Simulation summary

HISS+SOC predicts that GaAl2Sb3(010) surface [Cc, no. 9] (13.0 Å thick film) (remark: doubtful: it includes the strain energy of another functional's geometry) has a surface energy of 0.6 J/m^2.

DFT (PBEsol) gives the (10-10) surface of Nb6CN2 [P-31m] (13.8 Å film) a surface energy of 3.0 J/m^2.

SevenNet-l3i5 (machine-learned potential) gives the (001) face of powellite (calcium molybdate) (11.3 Å thick film) a surface energy of 0.4 J/m^2.

HSEsol predicts that TiV3(001) surface [Cmcm, no. 63] (8.4 Å thick film) (remark: doubtful: it includes the strain energy of another functional's geometry) has a surface energy of 2.4 J/m^2.

r2SCAN meta-GGA gives Ge3Si2C(11-20) surface [P3m1, no. 156] (5.6 Å thick film) (remark: doubtful: it includes the strain energy of another functional's geometry) a surface energy of 0.9 J/m^2.

HSE06 hybrid DFT predicts that Ca5Pt2(001) surface [C2/c, no. 15] (11.2 Å thick film) (remark: doubtful: it includes the strain energy of another functional's geometry) has a surface energy of 0.7 J/m^2.

HSE06 hybrid DFT gives CaCu2Al(11-20) surface [R3m, no. 160] (8.3 Å thick film) (remark: doubtful: it includes the strain energy of another functional's geometry) a surface energy of 1.1 J/m^2.

r2SCAN+SOC predicts that NbO-type tungsten mononitride(110) surface (3.9 Å thick film) has a surface energy of 3.9 J/m^2.

PET-OMAD-S (machine-learned potential) gives HfTaNb(11-20) surface [P3m1, no. 156] (4.7 Å thick film) a surface energy of 2.0 J/m^2.

BEEF-vdW gives CdSnO2(110) surface [P21/m, no. 11] (8.3 Å thick film) (remark: doubtful: it includes the strain energy of another functional's geometry) a surface energy of 0.2 J/m^2.

r2SCAN+D3(BJ)-ATM gives the (10-10) surface of ScZrIn [P63/mmc] (8.6 Å film) a surface energy of 1.6 J/m^2.

DFT (PBEsol) predicts that the (100) surface of LaYBC2 [I4mm] (5.6 Å film) (remark: doubtful: the cell's symmetry or starting geometry may have kept it from a lower structure) has a surface energy of 1.7 J/m^2.